{"compound": "clean TiN(100) vs. amorphous Si₃N₄ (4.3 NH₂/nm², 4.3 NH/nm²)", "system": "initial uptake of bis(ethylcyclopentadienyl)ruthenium after the inhibitor acetylacetone (enol) (100 Pa; a layer with a one-molecule gap in each cell wherever it stays), under 10 Pa of precursor", "method": "transition-state theory on optB88-vdW//r²SCAN+rVV10 (no better than guessing on published processes)", "remark": "r2SCAN+rVV10 missed its lab check on sticking probabilities; first steps on ideal surfaces, not a film's selectivity; one patch of a glass that a learned potential made; the slab has a lower form; this approach missed its lab check on selectivity; uptake on Si3N4 is rough; uptake on TiN(100) is rough", "orders of magnitude in uptake-rate ratio, TiN(100) over Si₃N₄, at 150 °C": 12.7, "orders of magnitude in uptake-rate ratio, TiN(100) over Si₃N₄, at 250 °C": 10.4, "orders of magnitude in uptake-rate ratio, TiN(100) over Si₃N₄, at 350 °C": 8.8}